tavorite Fe(SO4)F [C2/c]
functional: GGA-PBE
formation energy: -1.44 eV per atom